First-principles data

the gas-phase reaction Si(CH3)3(NHSi(CH3)3) + Si(NH2)4 → Si(CH3)3(NHSi(NH2)3) + Si(CH3)3(NH2), second reactant: a molecular model of an amino group; surface modeled: silicon nitride by ωB97X-D3(BJ) -> R_Si–N (reacting bond in reactant 1) 1.73 angstrom, Si–N Mayer bond order in the first reactant (reacting bond) 1.08, Hirshfeld partial charge on Si at the reaction center of the first reactant 0.42 e, R_H–N (reacting bond in reactant 2) 1.01 angstrom, Mayer bond order (MBO) of the reactive H–N bond in the second reactant 0.95
InGaZnO$_4$ quenched into the amorphous state at 3 K ps⁻¹, O atom (bonded to 1 Ga and 2 Zn; 3.85 Å from the defect) at interstitial H (charge +1; as a hydroxyl; nearest metals In at 2.3 Å, Zn at 2.4 Å, Zn at 2.4 Å, Ga at 2.7 Å and In at 2.8 Å) by HSE06 on r2SCAN geometries (remark: such values missed their lab check; a learned potential made the glass; includes a lasting rearrangement of the glass; the sign means little, as η is near 1) -> oxygen-17 quadrupolar coupling C_Q 4.59 MHz
clean Si(001)-2×1 having a lone arsenic atom in the subsurface position just under the site, reaction SiH4(g) → SiH3* + H* (dissociative adsorption) at the two atoms of one dimer (bare Si and bare Si), in-plane supercell area 2.36 nm² by RPBE//r2SCAN+rVV10 (remark: not checked against measurements) -> precursor-state adsorption energy before reaction (negative = bound) 0.21 eV, reaction energy with the separated reactants as the zero of energy, to the product -1.49 eV
gas-phase dissociative electron attachment e⁻ + 2-C5F8 → C2F5⁻ + CF3CC, parent molecule: octafluoro-2-pentyne by ωB97M-V//ωB97X-D3(BJ) (remark: not checked against measurements) -> 0 K thermochemical limit for the reaction 3.43 eV
a-SiO$_2$ (4.1 OH/nm²), W(CO)6 adsorbed on a full inhibitor layer of (dimethylamino)trimethylsilane (bound by SiMe3(NMe2) + H* → SiC3H9* + C2H7N; 2.8 per nm²), in-plane cell area 1.45 nm² by ωB97M-V//r2SCAN+rVV10 (remark: not checked against measurements; one patch of a glass that a learned potential made; the slab has a lower form) -> energy of molecular adsorption, with negative values meaning bound -0.61 eV
the reaction Ti(NH3)(Cp)* → Ti(NH2)(Cp)* + H* on N/Ti-terminated TiN(100) by r2SCAN+rVV10//rev-vdW-DF2 (remark: the same calculation in rev-vdW-DF2 missed its lab check) -> reaction barrier measured from the adsorbed reactant 0.36 eV
germanium substituting for indium together with added hydrogen near the amorphous HfO$_2$/amorphous In$_3$GaZn$_2$O$_8$ interface, depth in a-In$_3$GaZn$_2$O$_8$ = 3.3 Å, relative to interface 1 by hybrid DFT (HSE06) (remark: one site in one model; its depth differs with its charge) -> spin-only total magnetic moment of the supercell, charge state +2 0.00 μ_B
Ta$_4$N$_3$ [I4/mmm, #139], Al-on-N substitution, chemically ordered alloy, energetically preferred inequivalent site by DFT (r2SCAN) -> q$_{Bader}$(Al) 0.18 e, local magnetic moment on Al 0.0 μ_B, V$_{rel}$ 13.6 Å^3, minimum Al-Ta distance 2.41 angstrom, minimum Al-N distance 3.13 angstrom